Calculated properties

Within scalar-relativistic LDA, the chlorine–rubidium neutral-atom pair in isolation (lowest state identified, atoms colliding head-on, vs. initial relative kinetic energy) (remark: not checked against measurements) is found to have a distance of closest approach (at 1 eV) of 1.899 Å, a distance of closest approach (at 3 eV) of 1.820 Å, a distance of closest approach (at 10 eV) of 1.636 Å, a distance of closest approach (at 30 eV) of 1.364 Å, a distance of closest approach (at 100 eV) of 1.056 Å and a distance of closest approach (at 300 eV) of 0.785 Å. Within scalar-relativistic CCSD(T), an isolated pair of neutral N and P atoms (lowest electronic state found, head-on collision, by centre-of-mass energy) (remark: not checked against measurements) is found to have a distance of closest approach (at 1 eV) of 1.161 Å, a distance of closest approach (at 3 eV) of 1.130 Å, a distance of closest approach (at 10 eV) of 1.053 Å, a distance of closest approach (at 30 eV) of 0.927 Å, a distance of closest approach (at 100 eV) of 0.723 Å and a distance of closest approach (at 300 eV) of 0.4936 Å. Within scalar-relativistic CCSD(T), the cobalt–krypton neutral-atom pair in isolation (lowest state identified, atoms colliding head-on, vs. initial relative kinetic energy) (remark: not checked against measurements) is found to have a distance of closest approach (at 30 eV) of 1.292 Å, a distance of closest approach (at 100 eV) of 1.018 Å, a distance of closest approach (at 300 eV) of 0.800 Å, a distance of closest approach (at 1000 eV) of 0.577 Å and a distance of closest approach (at 3000 eV) of 0.4001 Å. Within scalar-relativistic Hartree-Fock, the helium–tungsten neutral-atom pair in isolation (lowest state identified, atoms colliding head-on, vs. initial relative kinetic energy) (remark: not checked against measurements) is found to have a distance of closest approach (at 300 eV) of 0.4728 Å, a distance of closest approach (at 1000 eV) of 0.2976 Å and a distance of closest approach (at 3000 eV) of 0.1829 Å. an isolated pair of neutral Ne and Si atoms (lowest electronic state found, head-on collision, by centre-of-mass energy) was studied in scalar-relativistic PBE0 (remark: not checked against measurements), where its distance of closest approach (at 1 eV) equals 1.844 Å, its distance of closest approach (at 3 eV) equals 1.536 Å, its distance of closest approach (at 10 eV) equals 1.235 Å, its distance of closest approach (at 30 eV) equals 1.001 Å, its distance of closest approach (at 100 eV) equals 0.772 Å and its distance of closest approach (at 300 eV) equals 0.557 Å. Within scalar-relativistic PBE0, the lithium–silicon neutral-atom pair in isolation (lowest state identified, atoms colliding head-on, vs. initial relative kinetic energy) (remark: not checked against measurements) is found to have a distance of closest approach (at 1 eV) of 1.619 Å, a distance of closest approach (at 3 eV) of 1.473 Å, a distance of closest approach (at 10 eV) of 1.144 Å, a distance of closest approach (at 30 eV) of 0.836 Å, a distance of closest approach (at 100 eV) of 0.581 Å and a distance of closest approach (at 300 eV) of 0.3859 Å. Within scalar-relativistic LDA, the helium–zinc neutral-atom pair in isolation (lowest state identified, atoms colliding head-on, vs. initial relative kinetic energy) (remark: not checked against measurements) is found to have a distance of closest approach (at 1000 eV) of 0.2253 Å and a distance of closest approach (at 3000 eV) of 0.126 Å. the cobalt–yttrium neutral-atom pair in isolation (lowest state identified, atoms colliding head-on, vs. initial relative kinetic energy) was studied in scalar-relativistic r²SCAN (remark: not checked against measurements), where its distance of closest approach (at 300 eV) equals 0.796 Å, its distance of closest approach (at 1000 eV) equals 0.591 Å and its distance of closest approach (at 3000 eV) equals 0.411 Å. Within scalar-relativistic LDA, the technetium–antimony neutral-atom pair in isolation (lowest state identified, atoms colliding head-on, vs. initial relative kinetic energy) (remark: not checked against measurements) is found to have a distance of closest approach (at 1000 eV) of 0.704 Å and a distance of closest approach (at 3000 eV) of 0.507 Å. an isolated pair of neutral Zr and Au atoms (lowest electronic state found, head-on collision, by centre-of-mass energy) was studied in scalar-relativistic ωB97M-V (remark: not checked against measurements), where its distance of closest approach (at 1000 eV) equals 0.726 Å and its distance of closest approach (at 3000 eV) equals 0.530 Å. an isolated pair of neutral Al and Au atoms (lowest electronic state found, head-on collision, by centre-of-mass energy) was studied in scalar-relativistic Hartree-Fock (remark: not checked against measurements), where its distance of closest approach (at 1 eV) equals 1.863 Å, its distance of closest approach (at 3 eV) equals 1.760 Å, its distance of closest approach (at 10 eV) equals 1.552 Å, its distance of closest approach (at 30 eV) equals 1.317 Å, its distance of closest approach (at 100 eV) equals 1.049 Å and its distance of closest approach (at 300 eV) equals 0.806 Å. Within scalar-relativistic CCSD(T), the silver–iodine neutral-atom pair in isolation (lowest state identified, atoms colliding head-on, vs. initial relative kinetic energy) (remark: not checked against measurements; less sure, as one determinant describes the pair poorly) is found to have a distance of closest approach (at 300 eV) of 0.989 Å. the sodium–gold neutral-atom pair in isolation (lowest state identified, atoms colliding head-on, vs. initial relative kinetic energy) was studied in scalar-relativistic Hartree-Fock (remark: not checked against measurements), where its distance of closest approach (at 1000 eV) equals 0.544 Å and its distance of closest approach (at 3000 eV) equals 0.3738 Å. an isolated pair of neutral Pd and In atoms (lowest electronic state found, head-on collision, by centre-of-mass energy) was studied in scalar-relativistic ωB97M-V (remark: not checked against measurements), where its distance of closest approach (at 1000 eV) equals 0.709 Å and its distance of closest approach (at 3000 eV) equals 0.512 Å. the molybdenum–barium neutral-atom pair in isolation (lowest state identified, atoms colliding head-on, vs. initial relative kinetic energy) was studied in scalar-relativistic PBE0 (remark: not checked against measurements), where its distance of closest approach (at 1 eV) equals 2.141 Å, its distance of closest approach (at 3 eV) equals 1.948 Å, its distance of closest approach (at 10 eV) equals 1.740 Å, its distance of closest approach (at 30 eV) equals 1.514 Å, its distance of closest approach (at 100 eV) equals 1.237 Å and its distance of closest approach (at 300 eV) equals 0.975 Å. the phosphorus–barium neutral-atom pair in isolation (lowest state identified, atoms colliding head-on, vs. initial relative kinetic energy) was studied in scalar-relativistic r²SCAN (remark: not checked against measurements), where its distance of closest approach (at 1 eV) equals 1.957 Å, its distance of closest approach (at 3 eV) equals 1.860 Å, its distance of closest approach (at 10 eV) equals 1.665 Å, its distance of closest approach (at 30 eV) equals 1.426 Å, its distance of closest approach (at 100 eV) equals 1.127 Å and its distance of closest approach (at 300 eV) equals 0.830 Å.